Calculated properties

| crystal | symmetry | system | method | remark | result |
|---|---|---|---|---|---|
| amorphous In-Ga oxide (In:Ga = 2:1) | - | O atom (neighbours Ga at 1.95 Å (which has 4 O), In at 2.11 Å (5 O), In at 2.21 Å (5 O), In at 2.35 Å (6 O); 2.15 Å from the defect) at an O vacancy (charge +1; the missing O was bonded to 4 In; nearest metals In at 2.1 Å, In at 2.2 Å, In at 2.4 Å, In at 2.5 Å and Ga at 3.4 Å) | LAK on r²SCAN geometries | a learned potential made the glass; it may ionize in a larger cell; this form is never the stable one in HSE06 | atomic s spin population ρ_s in the PAW sphere 0.008 electrons; p-electron spin moment of the atom within its PAW sphere 0.036 electrons |
| amorphous Ta2O5 with 4.7 OH per nm², carrying the product of O-H* + Ru(dmbd)(CO)3 → O-Ru(CO)3(dmbd·H)* | - | H2 adsorbed, supercell area of 1.27 nm² | rev-vdW-DF2//r²SCAN+rVV10 | not checked against measurements; one patch of a glass that a learned potential made; the precursor's own reaction is doubtful; the slab has a lower form | molecular ΔE_ads (negative for binding) -0.11 eV |
| Rh(211) surface step *Rh(acac)2 + *O → *Rh(CH3C(O)CHC(CH2)O)(acac) + *OH | - | acac: acetylacetonate | rev-vdW-DF2 | this method puts whole depositions too far uphill | reaction energy with each species adsorbed separately -0.52 eV |
| gas-phase electron–CH2BrI collision process yielding the CH2I⁺ fragment ion, a neutral Br atom and 2 free electrons | - | - | r²SCAN-D4//ωB97X-D3(BJ) | - | 0 K thermochemical threshold energy 11.13 eV |
| Ru-substituted tetragonal WSi2(112) (Si-terminated, one Si → Ru, site depth 2.5 Å) | - | - | r²SCAN+rVV10 on rescaled rev-vdW-DF2 geometries | the same calculation in rev-vdW-DF2 missed its lab check on pure metals | substitutional formation energy E_form (Ru supplied by solid ruthenium, Si removed to solid silicon) 1.98 eV; ΔE_seg (this site minus the equivalent site at 4.4 Å depth) -0.61 eV |
| Ga2O3 (amorphous) | - | Ga atom (neighbours O at 1.83, 1.86, 1.86 and 1.87 Å; nearest metal Ga at 3.05 Å; 4.07 Å from the defect) at an O vacancy (charge +1; the missing O was bonded to 3 Ga; nearest metals Ga at 1.7 Å, Ga at 1.9 Å, Ga at 2.4 Å, Ga at 3.3 Å and Ga at 3.6 Å) | r2SCAN | not checked against measurements; a learned potential made the glass; this method's Ga and In couplings were 30 to 70% too small in two measured radicals; the isotropic part lacks core polarization; this form is never the stable one in HSE06 | isotropic ⁶⁹Ga hyperfine interaction A_iso 93.3 MHz; ⁶⁹Ga principal hyperfine coupling (smallest in magnitude) 90.5 MHz; gallium-69 principal hyperfine parameter A of intermediate magnitude 90.7 MHz; principal value of A(⁶⁹Ga) with the largest magnitude 98.8 MHz |
| decomposition of the BCl adsorbate to B and Cl adatoms on molybdenum (321) | - | - | harmonic transition-state theory on RPBE//rev-vdW-DF2 | - | 200 °C forward rate constant, log10(k/s⁻¹) 12.1; 300 °C forward rate constant, log10(k/s⁻¹) 12.1; 400 °C forward rate constant, log10(k/s⁻¹) 12.2; base-10 logarithm of the per-site reverse rate constant in s⁻¹ at 300 °C and unit coverages 5.2 |
| 4H-silicon carbide | - | v(C)–v(Si) center, 4H polytype, charge 0, spin 1, on the hexagonal site of Si and the quasi-cubic site of C, about Cs symmetry, nucleus: Si with 4 C at 1.83 to 1.91 Å, 1.83 Å from the atom with the most spin, mean of 2 alike, the 2nd highest in isotropic coupling's size of 3 such | HSE06 | the ground state is unsure; the isotropic part lacks core polarization | ²⁹Si principal hyperfine coupling constant (smallest in magnitude) 12.3 MHz; middle principal silicon-29 HFC value by magnitude 12.4 MHz; ²⁹Si A-tensor eigenvalue of greatest magnitude 12.8 MHz |
| gas-phase dissociation GeMe3(dmae) → GeMe3 + dmae | - | dmae: 2-dimethylaminoethoxo | B2GP-PLYP-D3(BJ)//ωB97X-D3(BJ) | not checked against measurements | BDE at 0 K 4.14 eV |
| rutile-phase TiO2 containing 1 N and 1 F in place of O atoms per 16 formula units | - | lowest arrangement found, stress-free, space group Fmm2 | r²SCAN+rVV10 | not checked against measurements | normalised weight w_O at the valence band edge 0.74; normalised weight w_N at the valence band edge 0.17; normalised weight w_Ti at the valence band edge 0.09; titanium character of the conduction-band-edge states 0.96 |
| amorphous mixed oxide of indium, gallium and zinc in the atomic proportions 2:1:2 | - | In atom (bonded to 6 O; 2.77 Å from the defect) at interstitial H (charge +1; as a hydroxyl; nearest metals In at 2.6 Å, Zn at 2.7 Å, In at 2.7 Å, In at 2.7 Å and In at 2.8 Å) | r2SCAN | not checked against measurements; a learned potential made the glass; without the cell's charged background, about 0.2 eV higher per unit of positive charge; with the core hole its sign may differ | initial-state ΔBE(In 1s) vs. the In mean in the defect-free film -0.14 eV; initial-state indium 1s core-electron binding energy minus that of the same atom without the defect 0.02 eV |
| MgO | Fm-3m | K on Mg's site | r²SCAN with HSE06 band edges | a further charge may be stable; this method missed its lab check | maximum stable charge state 0.00 e; minimum stable charge state -1 e |